Calculated properties

formula & space group & case & lab value & functional & remark & result \\
\hline
WCu & Cmme & - & - & PBEsol & doubtful: it includes the strain energy of another functional's geometry & ΔE$_{f}$ 0.24 eV/atom \\
HfZr2TiO8 & I-4 & Sb substituting for Ti, 1 in 4 & - & PBE & - & total magnetic moment per cell 1 μ_B; maximum atom-resolved spin moment 0.478 μ_B \\
LiNiSSe & P3m1 & (11$\bar{2}$0) surface, film 3.5 angstroms in thickness & - & PBE & - & calculated energy band gap 0.00 eV \\
Sc2SeTe2 & R-3m & sheet, 2 layers & - & LDA & - & cleavage energy 0.27 J/m^2 \\
diiron boride (Fe$_{2}$B) & I4/mcm & - & saturation moment per atom = 1.27 μB (extrapolated to 0 K) & PBEsol & - & net spin moment 1.09 μ_B/atom \\
InGaPAs & P1 & neutral As vacancy (site 3 of 3), 24-atom cell & - & HSE06 & doubtful & total magnetic moment per cell 0.500 μ_B; maximum atom-resolved spin moment 0.061 μ_B \\
InAuSb2 & P3m1 & Ga substituting for Au, 1 in 9 & - & PBEsol & - & substitutional energy -0.57 eV \\
ordered Hf$_{0.5}$Ti$_{0.5}$S$_{2}$ & P2/m & 2D sheet, number of layers: 3 & - & HSE06 & - & electron affinity (EA) 5.49 eV \\